HSE06 hybrid DFT run on m-ZrO2, La–Ta complex (La_{Zr}–Ta_{Zr}), charge -1, spin 1/2, about C1 symmetry, nucleus: Ta with 7 O at 1.99 to 2.25 Å, part of the defect and with the most spin (remark: transition-metal guests' couplings missed their lab check; much of the isotropic part may be the PAW potential's error; the PAW potential made test molecules' isotropic parts too large; the orbital term is left out, and may be large; the isotropic part lacks core polarization; in a test radical the isotropic part was over 25% off the all-electron value) finished: isotropic hyperfine coupling constant of ¹⁸¹Ta = -435 MHz